Simulation summary

crystal & symmetry & theory & remark & enthalpy of formation [eV per atom] \\
\hline
C$_{4}$H$_{10}$N$_{4}$Se$_{2}$ & P2$_{1}$/c & rVV10 & - & -0.12 \\
La3Pt2O7 & I4/mmm & optB88-vdW & doubtful: it includes the strain energy of another functional's geometry & -2.28 \\
SnIn4Te7 & P-3m1 & PET-MAD-S 1.6 (machine-learned potential) & doubtful: it includes the strain energy of another functional's geometry & -0.38 \\
Ta2PdSi2 & P4/mbm & DFT-LDA & doubtful: it includes the strain energy of another functional's geometry & -0.54 \\
TiSn$_{3}$S$_{8}$ & P3m1 & rev-vdW-DF2 & - & -0.72 \\
Au2Pt7 & P-31m & r²SCAN & - & 0.04 \\
AgCuIn$_{4}$ & C2/m & r2SCAN+SOC & doubtful: it includes the strain energy of another functional's geometry & 0.01 \\
NbRu$_{5}$CuAl$_{5}$ & I$\bar{4}$m2 & GGA-PBEsol & - & -0.60 \\
W$_{2}$Pt$_{2}$S$_{3}$Se$_{5}$ & Pm & rev-vdW-DF2 & - & -0.43 \\
Pb$_{3}$STe$_{2}$ & P3m1 & MS1 & doubtful: it includes the strain energy of another functional's geometry & -0.28 \\
MnCoTiSi$_{2}$ & I$\bar{4}$m2 & GGA-PBEsol & - & -0.52 \\
Ta$_{3}$MoC$_{4}$ & Pm$\bar{3}$m & GGA-PBEsol & - & -0.49 \\